Calculated properties

CsK$_{2}$I$_{3}$ (P$\bar{3}$m1)
functional: HSE06+BSE
589 nm refractive index with excitonic contributions included: 1.919